Calculated properties

Crystal; Case; Method; Remark; Result
an N vacancy with added 2 H near the interface of Si3N4 on the polar faces of GaN; 1.5 Å into the amorphous Si3N4 from interface 1, the Ga face, (0001), of GaN against Si3N4; HSE06; "one site in one model; one charge is only metastable; its rebonding leaves an atom further out short of a bond; this method missed its lab check"; transition level above valence band of GaN (+1/0) 3.30 eV
near-interfacial nitrogen vacancy in the SiO2/GaN(1-100) system; 1.7 Å into the GaN from interface 1, at a site bonded to 4 Ga; TASK; "one site in one model; one charge is only metastable; the defect moves or rebonds away from this site; includes a wider rearrangement of the stack; the same calculation in HSE06 missed its lab check"; transition level above valence band of GaN (+1/-1) 3.17 eV